crystal	symmetry	theory	states at the Fermi level [per eV per atom]
AgPd₃Sr₃	Cmcm, orthorhombic	DFT-r2SCAN	0.39
Pt₂RhCr	I4̄m2, tetragonal	DFT-r2SCAN	1.06
CrPN₃	Amm2, orthorhombic	DFT-r2SCAN	0.22
BiPd₇P₂	I4/mmm, tetragonal	DFT-r2SCAN	0.49
AgNi₄Y₂Ge₃	P4̄m2, tetragonal	DFT-r2SCAN	0.63
NaSr2OsO6	P21/c	DFT-r2SCAN	0.20
Mn₂Ge	P6̄2m, hexagonal	DFT-r2SCAN	0.44
Sn₂Zr₃Hf	P4̄m2, tetragonal	DFT-r2SCAN	0.66
NbTa₂	P3̄m1, trigonal	DFT-r2SCAN	1.19
Ir₅Rh₅Fe₂	P1̄, triclinic	DFT-r2SCAN	0.95
SnGaCa₂	Amm2, orthorhombic	DFT-r2SCAN	0.27
Sn₅BaTe₇	Cmcm, orthorhombic	r2SCAN+rVV10	0.47
YNiC	P42/mmc	DFT-r2SCAN	0.36
Ru₄NiP₃	P6₃mc, hexagonal	DFT-r2SCAN	0.42
Co₂Er₅Te₂	Cmcm, orthorhombic	DFT-r2SCAN	0.49
BaOs4Sb12	Im-3	DFT-r2SCAN	0.75